First-principles data

compound; system; theory; remark; result
dehydrated amorphous SiO2 surface exposing strained silicon atoms and bearing 1.4 free OH groups per square nanometer; "O atom (in C6H15O3Si; bonded to C and Si; accepting an H bond from O) of reacted Si(OEt)4 (split into C6H15O3Si (on O) and C2H5O (on Si)), at a coverage of 0.69/nm²"; r2SCAN+rVV10; "one small patch, and a learned potential made the glass; the surface is metastable, as it has a lower form; other products may be lower"; "O-C bond distance 1.44 angstrom; O-Si bond distance 1.62 angstrom; acceptor···H separation in the H bond accepted from O–H 1.69 angstrom; height above the topmost non-hydrogen atom of the adsorbate-free surface 0.3 angstrom"
bare Si(100) p(2×2) surface with tilted dimers; O atom (bonded to C, and to Si of the surface) of intact adsorbed HCHO, at a coverage of 0.85/nm²; r2SCAN+rVV10; -; "O-C bond distance 1.46 angstrom; adsorbate–surface O–Si bond length 1.68 angstrom; height above the topmost non-hydrogen atom of the adsorbate-free surface 1.3 angstrom"
hydroxyl-covered monoclinic HfO2(-111) with OH densities of 2.3 nm⁻² (terminal) and 2.3 nm⁻² (bridging); "O atom (in C5H13O2Si; bonded to C and Si, and to Hf of the surface; one of 2 alike) of the adsorbed product of the step O-H* + Si(nPr)(OMe)3 → O-Si(nPr)(OMe)2* + MeOH, at a coverage of 0.76/nm²"; r2SCAN+rVV10; the product may have lower forms; "O-C bond distance 1.43 angstrom; O-Si bond distance 1.75 angstrom; adsorbate–surface O–Hf bond length 2.25 angstrom; height above the topmost non-hydrogen atom of the adsorbate-free surface 0.4 angstrom"
bare Mo(110); "O atom (bonded to C, and to 2 Mo of the surface; one of 2 alike) of intact adsorbed CoCp(CO)2, coverage 0.89 per nm²"; r2SCAN+rVV10; -; "O-C bond distance 1.34 angstrom; minimum O–Mo bond distance to the substrate 2.18 angstrom; maximum O–Mo bond distance to the substrate 2.30 angstrom; height above the topmost non-hydrogen atom of the adsorbate-free surface 1.8 angstrom"